Nb2VW9 (Immm, orthorhombic) by r²SCAN+SOC => VW3–NbW3 mixing energy (Fm-3m endmembers as reference) 9.024 meV/atom